## RhLi2Sb (F-43m, no. 216)
r2SCAN results
V/N: 15.1 Å³ per atom

## Ti2PbCaO6 (Pmm2, no. 25)
HSE06 results
calculated energy gap: 3.97 eV